| Crystal | Case | Method | Remark | ΔE_seg, most stable site, referenced to the like site in bulk NiSi (negative for binding) [eV] |
|---|---|---|---|---|
| Ru substituting for Si at the (011) twin boundary in MnP-type NiSi | 1.51 solute atoms per nm² | r²SCAN | not checked against measurements | -0.20 |